First-principles data

Calculations on the band of the less bonded N-H stretch of hydrogen-bonded NH2 bonded to Al (one mode per cell) at the reacting site after the step N-H* + HfCl4 → N-HfCl3* + HCl on AlN(10-10), with one NH2 on each top Al and one H on each top N (0.9 nm² cell) with r2SCAN+rVV10 (remark: noisy force constants; the product may have lower forms) yield a Cartesian spring constant between the bonded atoms along the internuclear axis of 42.1 eV/Å².